{"formula": "hexagonal lanthanum(III) oxide", "case": "vacancy–Hf defect pair (V_La–Hf_La), charge -3, spin 1/2, about C1 symmetry, nucleus: La with 7 O at 2.32 to 2.76 Å, 6.77 Å from the atom with the most spin", "xc": "r2SCAN on HSE06 geometries", "remark": "not fully relaxed; probably depends on the cell's size; the isotropic part lacks core polarization", "isotropic ¹³⁹La hyperfine coupling a [MHz]": 19.8, "axial ¹³⁹La hyperfine coupling b (A∥ = a + 2b) [MHz]": -0.39}